First-principles data

ScPt2Cd in I-4m2 was studied in DFT-r2SCAN, where its resistivity times mean free path, ρλ (in the basal plane) equals 14.79 10⁻¹⁶ Ω m² and its resistivity times mean free path, ρλ (along c) equals 17.49 10⁻¹⁶ Ω m².
Tl₂PtBr₅Cl in I4mm was studied in DFT-PBEsol (remark: doubtful), where its mean electronic relative permittivity equals 5.634 and its long-wavelength refractive index (mean over directions) equals 2.374.
Within SevenNet-0 (machine-learned potential), ZrIrNiSi2 in I-4m2 (on the lattice of ZrCoNiSi2) is found to have a lowest optical phonon at the zone centre (negative if imaginary) of 119.8 cm⁻¹.
Within CHGNet 0.3.0 (machine-learned potential), CoSn₂ in I4/mcm (-3% strain applied along the [110] axis) is found to have a lowest optical phonon at the zone centre (negative if imaginary) of 42.34 cm⁻¹.
Within DFT-HSE06, TlCdRhI₆ in P312 is found to have a calculated band gap of 1.94 eV.
Within DFT-r2SCAN, Y₃InS₆ in R3 is found to have a volume of 24.6 Å³ per atom.
MgCdZn3Te5 in R3m was studied in DFT-PBEsol, where its elastic Debye temperature equals 194.9 K.
Within DFT-HSE06, Mg₂ZnCd₃Se₃Te₃ in Cm is found to have a calculated band gap of 1.52 eV.
Nb₄Mn in I4/m (biaxial ε∥ = +2%, (001) plane) was studied in DFT-PBEsol (remark: without LO-TO splitting), where its highest zone-center phonon equals 246 cm⁻¹.
Within BEEF-vdW, CuAuSn in P4/nmm is found to have a volume of 20.9 Å³ per atom.
TiNb₂CN₂ in I4/mmm was studied in DFT-HSE06 (remark: doubtful: it includes the strain energy of another functional's geometry), where its formation energy equals -1.17 eV per atom.
NiPt₂Rh in P4/mmm was studied in optPBE-vdW, where its density of states within about 0.4 eV of the Fermi level equals 1.547 states/eV per atom, its spin polarisation near the Fermi level equals -24.11 % and its largest spin moment on one atom equals 0.722 μB.